Task: estimate the DFT-r2SCAN result for Ag2BiAsO6 in C2.
Answer: mean Ag–neighbor distance (4 nearest neighbors) 2.344 Å

Q: What does rVV10 give for monoclinic CuAgBr2Cl2 in C2, monoclinic (remark: not the ground state)?
A: The mean Ag–neighbor distance (4 nearest neighbors) is 2.599 Å and the mean Cu–neighbor distance (4 nearest neighbors) is 2.369 Å.

Task: estimate the DFT-r2SCAN result for monoclinic Ag2AuTeSe3Br in Cm, monoclinic.
Answer: mean Ag–neighbor distance (4 nearest neighbors) 2.680 Å and mean Au–neighbor distance (4 nearest neighbors) 2.673 Å

Task: estimate the DFT-r2SCAN result for monoclinic Ag2PbSnS2Se2 in C2, monoclinic.
Answer: mean Ag–neighbor distance (4 nearest neighbors) 2.706 Å